Simulation summary

Q: What does r2SCAN give for Mg<sub>2</sub>SSe (P3m1)?
A: The calculated band gap is 3.50 eV.

Q: What does PBE give for caesium oxide (R-3m) (-2% isotropic strain within the (0001) plane) (remark: without LO-TO splitting)?
A: The top optical phonon is 287 cm-1.

Task: estimate the PBEsol result for LiAgFeTe<sub>2</sub> (C2/m) (at 3 GPa) (remark: not the ground state).
Answer: density of states within about 0.2 eV of the Fermi level 0.920 states/eV per atom, spin polarisation near the Fermi level -67.25 % and largest spin moment on one atom 2.789 μB

Q: What does MACE-MPA-0+D3(BJ) (machine-learned potential) give for Mg<sub>3</sub>Zn<sub>2</sub>Se<sub>5</sub> (I4/mmm)?
A: The bulk modulus is 74 GPa.